At the r²SCAN level, Ge1 Ni3 in Pm-3m (same cell size and shape as Ni3Sn) (remark: doubtful: the average over energy may be far from the value at the Fermi level itself, and can even change the other way) shows a near-Fermi-level density of states (DOS, window half-width ≈ 0.2 eV) of 0.621 states/eV per atom.